{"compound": "Zr3NbC2N2", "space_group": "P-6m2", "method": "r2SCAN meta-GGA", "density of states within about 0.2 eV of the Fermi level [states/eV per atom]": 0.356}
{"compound": "Ag3Cu", "space_group": "R-3m", "method": "HSE06 hybrid DFT", "density of states within about 0.2 eV of the Fermi level [states/eV per atom]": 0.230, "mean Fermi velocity [10⁵ m/s]": 15.05}
{"compound": "Mg6AuGa", "space_group": "#139", "system": "(100) face, 12.3 Å thick", "method": "r2SCAN+D3(BJ)", "density of states within about 0.2 eV of the Fermi level [states/eV per atom]": 0.333}
{"compound": "CaZn", "space_group": "Pm-3m", "system": "(110) surface, 5.1 Å film", "method": "DFT (PBEsol)", "density of states within about 0.2 eV of the Fermi level [states/eV per atom]": 0.747}